Relaxed structures from a DFT study of Be on Ga's site at the perfect screw dislocation in GaAs (F-43m)

They can include metastable forms and reference structures, such as a clean host or a free molecule. Learned potentials proposed many of the starting structures, and made any amorphous part.

The defect in the dipole's cell (As288BeGa287, charge +1), relaxed in r2SCAN:
576
Lattice="21.2493 -19.6576 2.0034 20.655 19.6576 -2.0062 0 0 16.0337" pbc="T T T"
Ga 30.108 10.233 -0.983
As 27.779 9.461 -0.761
Ga 13.837 6.889 -0.675
As 13.841 9.345 -0.745
As 25.462 6.195 -0.57
Ga 16.153 10.181 -0.597
Ga 23.122 10.264 -0.572
As 16.151 12.637 -0.561
Ga 25.431 13.556 -0.599
As 18.508 6.127 -0.504
Ga 20.817 6.97 -0.49
As 20.808 9.424 -0.532
As 23.114 12.72 -0.511
Ga 18.461 13.478 -0.475
Ga 18.537 3.675 -0.359
As 18.436 15.932 -0.328
Ga 20.738 16.786 -0.3
Ga 40.725 0.404 0.024
As 20.66 19.234 -0.035
Ga 5.791 0.481 0.11
As 25.732 -3.63 0.398
Ga 14.124 -2.954 0.382
As 5.689 2.921 0.383
Ga 35.981 3.614 0.409
Ga 28.044 -2.758 0.47
As 33.661 2.746 0.554
Ga 8.004 3.693 0.62
As 11.855 -3.883 0.691
As 8.009 6.16 0.735
As 30.398 -6.941 0.846
Ga 11.813 -6.298 0.767
Ga 31.29 6.942 0.878
As 10.334 9.4 0.986
As 31.29 9.4 0.968
As 9.461 -6.971 1.112
Ga 10.329 6.937 1.065
Ga 32.699 -6.125 1.192
Ga 28.918 3.74 1.184
As 28.959 6.185 1.185
Ga 12.662 10.179 1.207
As 32.671 -3.623 1.275
As 12.727 2.783 1.332
Ga 26.615 10.279 1.283
As 15.016 6.092 1.375
Ga 24.294 7.004 1.444
As 17.322 9.381 1.424
As 24.294 9.458 1.416
As 26.617 12.739 1.357
Ga 14.976 13.455 1.425
Ga 7.042 -2.769 1.524
Ga 15.029 3.634 1.522
As 21.986 6.161 1.523
Ga 17.329 6.925 1.475
Ga 19.634 10.22 1.473
As 19.624 12.675 1.523
Ga 21.933 13.517 1.518
As 4.741 -3.642 1.58
Ga 35.012 -2.91 1.582
As 26.628 2.941 1.57
As 10.715 -0.57 1.66
As 19.708 2.853 1.682
Ga 22.006 3.707 1.662
As 21.899 15.969 1.675
As 34.836 -0.463 1.888
Ga 12.948 0.368 1.919
Ga 26.671 0.507 1.866
As 17.507 -0.452 2.027
As 24.409 -0.388 1.988
Ga 2.284 0.438 2
Ga 19.798 0.406 1.974
Ga 37.188 0.379 1.999
As 6.959 -0.334 2.092
As 20.006 -16.804 2.285
Ga 22.312 -15.952 2.303
As 22.211 -3.684 2.296
Ga 17.572 -2.903 2.277
Ga 24.515 -2.834 2.334
As 22.285 -13.498 2.441
As 19.928 -6.984 2.443
Ga 22.239 -6.14 2.45
As 15.272 -3.753 2.403
As 37.161 2.819 2.37
Ga 4.535 3.729 2.405
Ga 17.628 -12.74 2.483
Ga 24.597 -12.662 2.517
As 17.621 -10.283 2.537
As 24.593 -10.203 2.549
Ga 19.936 -9.441 2.49
Ga 15.28 -6.207 2.536
As 15.309 -13.582 2.576
As 26.909 -6.903 2.615
As 29.248 -3.621 2.636
Ga 10.613 -2.916 2.61
Ga 12.966 -9.482 2.749
Ga 26.906 -9.363 2.684
As 9.176 3.011 2.722
Ga 32.522 3.621 2.702
As 12.969 -7.032 2.767
Ga 29.239 -6.104 2.798
As 32.473 6.087 2.813
Ga 30.112 10.241 3.024
Ga 9.077 0.606 3.067
As 11.522 6.107 3.138
As 33.912 -7.021 3.189
Ga 8.29 -6.102 3.181
As 30.136 3.005 3.186
Ga 11.524 3.639 3.231
Ga 27.785 6.985 3.237
As 27.788 9.445 3.249
Ga 13.839 6.919 3.335
As 13.829 9.382 3.263
As 8.316 -3.632 3.358
Ga 31.537 -2.951 3.372
As 25.463 6.195 3.443
Ga 16.149 10.192 3.409
Ga 23.117 10.257 3.436
As 16.141 12.65 3.443
Ga 25.426 13.548 3.401
As 18.5 6.115 3.503
Ga 20.81 6.961 3.518
As 20.804 9.416 3.475
As 23.111 12.711 3.495
Ga 18.453 13.487 3.533
As 36.212 -3.745 3.56
Ga 3.545 -2.834 3.643
As 16.217 2.811 3.586
Ga 18.525 3.66 3.65
Ga 25.464 3.749 3.579
Ga 38.518 -2.9 3.691
As 23.174 2.891 3.687
As 18.424 15.942 3.68
Ga 20.727 16.793 3.712
Ga 29.837 0.743 3.85
As 38.443 -0.449 3.935
As 3.388 -0.395 3.986
As 20.973 -0.422 3.996
As 27.755 -0.393 3.989
Ga 16.266 0.372 3.97
Ga 23.251 0.444 3.96
Ga 40.743 0.405 3.992
As 20.635 19.242 3.984
As 13.94 -0.484 4.07
Ga 5.655 0.438 4.072
Ga 33.909 0.404 4.067
As 23.481 -16.771 4.283
Ga 18.824 -15.997 4.318
As 18.74 -3.726 4.295
Ga 21.04 -2.871 4.268
Ga 18.763 -6.18 4.44
As 25.684 -3.65 4.416
Ga 14.079 -2.928 4.388
As 5.71 2.905 4.393
Ga 35.999 3.643 4.443
As 18.799 -13.542 4.466
As 25.761 -13.475 4.528
Ga 21.114 -12.698 4.453
As 21.103 -10.242 4.497
Ga 23.418 -9.404 4.537
As 16.453 -7.023 4.525
As 23.407 -6.946 4.482
Ga 28.002 -2.849 4.531
As 31.706 -0.611 4.492
Ga 14.146 -12.767 4.628
Ga 16.457 -9.478 4.558
Ga 25.721 -6.112 4.577
As 33.687 2.803 4.635
Ga 28.075 -12.658 4.701
As 14.143 -10.316 4.703
As 28.075 -10.204 4.71
As 11.746 -3.666 4.676
Ga 7.998 3.83 4.681
Ga 11.76 -6.151 4.767
As 7.987 6.252 4.759
Ga 30.401 -9.431 4.941
As 30.41 -6.973 4.862
Ga 31.292 6.933 4.888
As 10.338 9.408 4.998
As 31.288 9.393 4.971
As 9.452 -6.953 5.127
Ga 10.333 6.949 5.072
Ga 32.763 -6.308 5.198
As 28.963 6.166 5.216
As 32.809 -3.886 5.287
Ga 28.926 3.717 5.344
Ga 12.665 10.177 5.252
Ga 26.605 10.28 5.28
As 12.721 2.733 5.37
As 15.01 6.075 5.378
As 17.32 9.378 5.427
As 24.289 9.454 5.424
As 26.602 12.733 5.363
Ga 14.983 13.444 5.45
Ga 7.061 -2.812 5.497
Ga 15.027 3.609 5.537
As 21.982 6.159 5.53
Ga 17.324 6.918 5.483
Ga 24.29 7.001 5.457
Ga 19.633 10.22 5.479
As 19.626 12.677 5.526
Ga 21.939 13.522 5.522
As 4.746 -3.657 5.58
Ga 35.082 -2.952 5.589
As 26.62 2.919 5.595
Ga 9.042 0.552 5.673
As 19.706 2.852 5.687
Ga 22.004 3.706 5.673
As 21.909 15.977 5.676
As 35.145 -0.5 5.932
Ga 19.786 0.403 5.948
As 17.504 -0.46 5.972
As 6.833 -0.391 6.023
As 24.37 -0.394 6.021
Ga 2.277 0.439 6.043
Ga 37.391 0.383 6.013
Ga 26.632 0.487 5.971
Ga 12.854 0.328 6.134
As 20.004 -16.807 6.286
Ga 22.309 -15.96 6.304
As 22.198 -3.688 6.313
Ga 17.562 -2.908 6.271
As 22.285 -13.506 6.447
As 15.263 -3.762 6.383
Ga 24.498 -2.838 6.365
As 37.199 2.815 6.378
Ga 4.531 3.727 6.386
Ga 17.634 -12.73 6.496
Ga 24.597 -12.667 6.526
Ga 19.937 -9.439 6.502
As 19.924 -6.984 6.457
Ga 15.278 -6.215 6.53
Ga 22.234 -6.144 6.464
As 15.318 -13.562 6.601
As 17.623 -10.276 6.551
As 24.586 -10.213 6.557
As 26.895 -6.939 6.619
As 29.229 -3.683 6.641
Ga 12.961 -9.485 6.723
Ga 26.905 -9.398 6.687
As 12.96 -7.03 6.714
As 9.171 2.866 6.654
Ga 29.218 -6.144 6.802
Ga 10.612 -3.017 6.823
Ga 32.432 3.647 6.772
As 32.462 6.107 6.838
As 31.686 -0.646 7.023
Ga 30.107 10.232 7.032
As 10.699 -0.592 7.083
As 11.507 6.099 7.141
Ga 8.269 -6.111 7.2
Ga 31.576 -3.075 7.202
Ga 11.48 3.636 7.207
Ga 27.765 7.019 7.238
As 27.776 9.463 7.246
As 33.915 -7.027 7.268
As 30.124 2.847 7.295
Ga 13.837 6.887 7.342
As 13.841 9.342 7.273
As 8.273 -3.654 7.397
Ga 16.154 10.178 7.42
Ga 23.12 10.266 7.444
Ga 25.429 13.558 7.412
As 18.508 6.126 7.512
As 25.458 6.188 7.451
Ga 20.816 6.969 7.528
As 20.807 9.424 7.484
As 16.152 12.634 7.456
As 23.112 12.721 7.505
Ga 18.461 13.477 7.542
As 36.219 -3.76 7.602
Ga 3.56 -2.825 7.644
As 16.24 2.817 7.603
Ga 25.466 3.738 7.613
Ga 38.52 -2.907 7.716
As 23.166 2.89 7.699
Ga 18.537 3.673 7.659
As 18.439 15.931 7.691
Ga 20.739 16.786 7.718
Ga 33.845 0.334 7.877
As 38.461 -0.459 8.01
As 3.483 -0.382 7.999
As 20.914 -0.421 8.009
As 27.776 -0.396 8
Ga 16.434 0.381 7.974
Ga 23.195 0.443 7.979
Ga 40.742 0.405 8.035
As 20.66 19.235 7.985
As 14.192 -0.505 8.058
Ga 5.789 0.481 8.126
As 23.473 -16.768 8.294
Ga 18.844 -15.985 8.33
As 18.718 -3.722 8.303
Ga 21.017 -2.87 8.277
Ga 29.987 0.549 8.341
Ga 18.75 -6.177 8.45
As 25.69 -3.665 8.422
Ga 14.125 -2.955 8.398
As 5.688 2.921 8.4
Ga 35.988 3.616 8.435
As 18.81 -13.535 8.474
As 25.763 -13.475 8.539
Ga 21.121 -12.696 8.46
As 21.107 -10.242 8.505
Ga 23.419 -9.406 8.547
As 16.439 -7.015 8.536
As 23.407 -6.951 8.491
Ga 27.998 -2.82 8.52
Ga 14.136 -12.744 8.644
Ga 16.448 -9.471 8.569
Ga 25.72 -6.12 8.583
As 33.678 2.738 8.603
Ga 8.004 3.692 8.637
Ga 28.071 -12.639 8.746
As 14.125 -10.283 8.713
As 28.075 -10.189 8.737
As 11.856 -3.884 8.707
Ga 11.813 -6.299 8.783
As 8.008 6.158 8.753
As 30.405 -6.961 8.872
Ga 31.286 6.961 8.906
Ga 30.408 -9.426 8.956
As 10.335 9.394 9.008
As 31.292 9.416 8.987
As 9.461 -6.972 9.127
Ga 10.329 6.933 9.084
Ga 32.719 -6.179 9.227
As 28.942 6.248 9.21
Ga 12.666 10.164 9.234
As 32.717 -3.7 9.328
As 12.727 2.783 9.349
Ga 28.944 3.825 9.278
Ga 26.611 10.286 9.293
As 15.016 6.092 9.393
As 17.322 9.381 9.443
As 24.293 9.46 9.431
As 26.616 12.745 9.369
Ga 14.981 13.444 9.449
Ga 7.041 -2.769 9.539
Ga 15.029 3.633 9.54
As 21.985 6.161 9.541
Ga 17.329 6.924 9.493
Ga 24.294 7.006 9.463
Ga 19.634 10.22 9.49
As 19.623 12.675 9.541
Ga 21.933 13.518 9.535
As 4.739 -3.641 9.595
Ga 35.045 -2.937 9.601
As 26.659 2.908 9.594
As 10.715 -0.57 9.675
As 19.707 2.853 9.702
Ga 22.004 3.707 9.687
As 21.897 15.969 9.695
As 34.928 -0.489 9.918
Ga 12.949 0.368 9.936
As 24.343 -0.396 10.018
Ga 2.284 0.438 10.019
Ga 19.793 0.408 10.007
Ga 26.608 0.444 9.951
Ga 37.245 0.378 10.016
As 17.503 -0.452 10.051
As 6.957 -0.334 10.109
As 20.012 -16.804 10.301
Ga 22.315 -15.952 10.32
As 22.192 -3.692 10.313
Ga 17.571 -2.903 10.298
As 15.271 -3.751 10.421
Ga 24.489 -2.838 10.358
As 37.177 2.818 10.389
Ga 4.535 3.729 10.422
As 22.285 -13.498 10.458
Ga 17.631 -12.74 10.501
Ga 24.597 -12.663 10.534
Ga 19.934 -9.443 10.508
As 19.921 -6.987 10.46
Ga 22.229 -6.145 10.468
As 15.313 -13.58 10.597
As 17.62 -10.283 10.555
As 24.592 -10.205 10.566
As 26.908 -6.91 10.63
Ga 15.281 -6.204 10.554
As 29.264 -3.632 10.642
Ga 10.614 -2.915 10.626
Ga 26.905 -9.367 10.701
As 9.176 3.01 10.739
Ga 32.478 3.649 10.735
Ga 12.968 -9.474 10.768
As 12.97 -7.026 10.785
Ga 29.236 -6.105 10.811
As 32.481 6.111 10.834
Ga 30.03 0.615 10.924
Ga 30.112 10.255 11.042
Ga 9.077 0.605 11.083
As 33.921 -7.042 11.229
Ga 8.29 -6.099 11.196
As 30.13 3.024 11.234
Ga 11.524 3.638 11.249
As 11.522 6.106 11.157
Ga 27.769 7.029 11.26
As 13.831 9.377 11.29
As 27.781 9.477 11.267
As 8.316 -3.63 11.373
Ga 31.57 -2.939 11.367
Ga 13.84 6.915 11.356
Ga 16.15 10.19 11.43
Ga 25.428 13.547 11.418
As 18.501 6.116 11.521
As 25.463 6.194 11.457
Ga 20.811 6.963 11.535
As 20.806 9.417 11.493
Ga 23.118 10.259 11.452
As 16.142 12.647 11.468
As 23.112 12.712 11.511
As 36.223 -3.758 11.59
As 16.216 2.811 11.605
Ga 25.479 3.74 11.578
Ga 18.454 13.485 11.554
Ga 38.523 -2.905 11.713
Ga 3.545 -2.835 11.661
As 23.182 2.893 11.707
Ga 18.524 3.661 11.669
As 18.422 15.941 11.705
Ga 20.725 16.792 11.734
As 27.925 -0.323 11.933
As 38.454 -0.453 11.97
As 3.386 -0.396 12.005
As 20.976 -0.418 12.031
Ga 16.265 0.374 11.992
Ga 23.256 0.447 12.008
Ga 33.941 0.378 12.046
Ga 40.748 0.404 12.019
As 20.633 19.241 12.012
As 13.939 -0.482 12.09
Ga 5.654 0.438 12.09
As 31.715 -0.577 12.25
As 23.482 -16.771 12.301
Ga 18.834 -15.994 12.336
As 18.742 -3.723 12.316
Ga 21.041 -2.868 12.291
As 25.691 -3.638 12.417
Ga 14.081 -2.926 12.407
As 5.71 2.906 12.41
As 18.804 -13.539 12.484
As 25.761 -13.474 12.545
Ga 21.117 -12.695 12.471
As 21.106 -10.238 12.514
As 16.456 -7.018 12.544
As 23.41 -6.94 12.496
Ga 18.765 -6.177 12.46
Ga 27.99 -2.766 12.475
Ga 35.998 3.643 12.455
Ga 14.151 -12.755 12.646
Ga 16.461 -9.471 12.576
Ga 23.42 -9.399 12.553
Ga 25.723 -6.099 12.587
As 33.694 2.789 12.624
Ga 28.075 -12.657 12.718
As 14.149 -10.305 12.72
As 28.075 -10.204 12.728
As 11.747 -3.661 12.694
Ga 7.998 3.831 12.698
Ga 11.761 -6.144 12.785
As 7.987 6.253 12.776
As 30.407 -6.971 12.877
Ga 31.288 6.956 12.9
Ga 30.4 -9.428 12.958
As 10.336 9.413 13.016
As 31.292 9.411 12.988
As 9.452 -6.942 13.144
Ga 10.333 6.953 13.09
Ga 32.756 -6.298 13.222
As 28.957 6.212 13.22
As 32.797 -3.879 13.302
Ga 28.937 3.773 13.3
Ga 12.661 10.185 13.273
Ga 26.604 10.285 13.307
As 12.72 2.733 13.388
As 15.011 6.074 13.398
As 17.322 9.378 13.447
As 24.29 9.455 13.441
As 26.602 12.737 13.386
Ga 7.062 -2.812 13.514
As 21.984 6.161 13.548
Ga 17.325 6.918 13.501
Ga 24.291 7.003 13.467
Ga 19.635 10.22 13.496
As 19.628 12.676 13.545
Ga 14.976 13.451 13.47
Ga 21.941 13.521 13.54
As 4.748 -3.658 13.596
Ga 35.068 -2.958 13.605
As 26.647 2.932 13.594
Ga 15.027 3.609 13.556
Ga 9.042 0.553 13.689
As 19.707 2.853 13.705
Ga 22.005 3.709 13.684
As 21.911 15.976 13.695
Ga 26.782 0.492 13.945
As 17.507 -0.458 13.995
As 35.123 -0.507 13.952
As 6.833 -0.391 14.04
As 24.475 -0.371 14.03
Ga 19.789 0.405 13.975
Ga 37.37 0.378 14.039
Ga 2.276 0.438 14.065
Ga 12.852 0.328 14.152
As 20.009 -16.806 14.306
Ga 22.312 -15.959 14.323
As 22.221 -3.674 14.329
Ga 17.565 -2.905 14.291
As 15.266 -3.758 14.402
Ga 24.525 -2.816 14.373
As 37.197 2.815 14.391
Ga 4.532 3.728 14.404
As 22.287 -13.504 14.465
Ga 17.637 -12.727 14.512
Ga 24.598 -12.664 14.544
Ga 19.942 -9.432 14.52
As 19.934 -6.976 14.474
Ga 15.281 -6.21 14.548
Ga 22.245 -6.131 14.48
As 15.322 -13.561 14.615
As 17.628 -10.272 14.568
As 24.588 -10.208 14.573
As 26.896 -6.931 14.629
As 29.208 -3.66 14.607
Ga 12.965 -9.475 14.739
Ga 26.905 -9.39 14.703
As 12.963 -7.023 14.731
As 9.171 2.867 14.671
Ga 32.43 3.644 14.735
Ga 29.212 -6.119 14.805
Ga 10.611 -3.016 14.841
As 31.563 -0.543 14.773
As 32.46 6.105 14.838
Ga 31.524 -2.971 15.148
As 10.697 -0.591 15.101
Ga 8.269 -6.108 15.219
As 30.112 2.846 15.213
Ga 11.479 3.638 15.223
As 11.507 6.101 15.158
As 33.908 -7.016 15.29
Ga 27.775 7.015 15.259
As 8.273 -3.652 15.415
Be 29.831 0.679 15.353
As 36.203 -3.752 15.626
As 16.241 2.817 15.62
Ga 25.461 3.747 15.585
Ga 38.506 -2.906 15.737
Ga 3.562 -2.827 15.662
As 23.17 2.891 15.709
Ga 33.734 0.339 15.835
As 38.438 -0.458 16.039
As 3.486 -0.383 16.017
As 20.952 -0.415 16.02
As 28.002 -0.309 16.044
Ga 16.43 0.382 15.991
Ga 23.249 0.443 15.976
As 14.19 -0.505 16.075
As 23.474 -16.768 16.313
Ga 18.843 -15.985 16.346
As 18.73 -3.717 16.32
Ga 21.032 -2.864 16.291
As 18.812 -13.533 16.491
Ga 21.123 -12.691 16.477
As 21.113 -10.235 16.522
As 23.424 -6.934 16.507
Ga 18.756 -6.173 16.466
As 25.765 -13.473 16.556
Ga 16.449 -9.469 16.585
Ga 23.427 -9.394 16.563
As 16.443 -7.012 16.553
Ga 25.74 -6.094 16.595
Ga 14.134 -12.744 16.654
As 14.126 -10.283 16.727
Ga 28.072 -12.633 16.762
As 28.076 -10.182 16.752
Ga 30.407 -9.411 16.97
